binary-encounter-Bethe (BEB) theory on G0W0 levels//ωB97X-D3(BJ) run on gaseous Al(CF3)3, name: tris(trifluoromethyl)aluminium (remark: not checked against measurements) finished: electron-impact total ionization cross section (TICS) at 15 eV = 0.272 Å², electron-impact total ionization cross section (TICS) at 20 eV = 2.06 Å², electron-impact total ionization cross section (TICS) at 30 eV = 7.20 Å², electron-impact total ionization cross section (TICS) at 50 eV = 13.1 Å², electron-impact total ionization cross section (TICS) at 70 eV = 15.7 Å², electron-impact total ionization cross section (TICS) at 100 eV = 16.9 Å²
binary-encounter-Bethe (BEB) theory on G0W0 levels//ωB97X-D3(BJ) run on gaseous GaMeF2, name: difluoro(methyl)gallium (remark: not checked against measurements) finished: electron-impact total ionization cross section (TICS) at 15 eV = 0.226 Å², electron-impact total ionization cross section (TICS) at 20 eV = 1.73 Å², electron-impact total ionization cross section (TICS) at 30 eV = 4.20 Å², electron-impact total ionization cross section (TICS) at 50 eV = 6.77 Å², electron-impact total ionization cross section (TICS) at 70 eV = 7.73 Å², electron-impact total ionization cross section (TICS) at 100 eV = 8.06 Å²
binary-encounter-Bethe (BEB) theory on G0W0 levels//ωB97X-D3(BJ) run on gaseous ClF5, name: chlorine pentafluoride (remark: not checked against measurements) finished: electron-impact total ionization cross section (TICS) at 15 eV = 0.0564 Å², electron-impact total ionization cross section (TICS) at 20 eV = 1.02 Å², electron-impact total ionization cross section (TICS) at 30 eV = 3.59 Å², electron-impact total ionization cross section (TICS) at 50 eV = 6.69 Å², electron-impact total ionization cross section (TICS) at 70 eV = 8.09 Å², electron-impact total ionization cross section (TICS) at 100 eV = 8.80 Å²
binary-encounter-Bethe (BEB) theory on G0W0 levels//ωB97X-D3(BJ) run on gaseous CF3CH2OCF2CHF2, name: 1,1,2,2-tetrafluoroethyl 2,2,2-trifluoroethyl ether (remark: not checked against measurements) finished: electron-impact total ionization cross section (TICS) at 15 eV = 0.184 Å², electron-impact total ionization cross section (TICS) at 20 eV = 1.97 Å², electron-impact total ionization cross section (TICS) at 30 eV = 6.94 Å², electron-impact total ionization cross section (TICS) at 50 eV = 12.7 Å², electron-impact total ionization cross section (TICS) at 70 eV = 15.2 Å², electron-impact total ionization cross section (TICS) at 100 eV = 16.4 Å²